LuCo4Ge2 (P42/mnm): theory against experiment

Lattice constant c: calculated: DFT (PBE) 3.686 Å | expt.: 3.735 Å (ZrFe4Si2 type)
Lattice constant a: calculated: DFT (PBE) 7.195 Å | expt.: 7.199 Å (ZrFe4Si2 type)